| Crystal | Symmetry | Theory | G$_{H}$ [GPa] | Hill-averaged Young's modulus [GPa] | C$_{11}$ [GPa] | C$_{12}$ [GPa] | C$_{13}$ [GPa] | C$_{33}$ [GPa] |
|---|---|---|---|---|---|---|---|---|
| NaBiZr$_{2}$O$_{6}$ (sodium bismuth zirconium oxide) | P4/mmm | SevenNet-0+D3(BJ) (machine-learned potential) | 57.42 | 154.3 | 287.8 | 77.43 | 108.9 | 320.6 |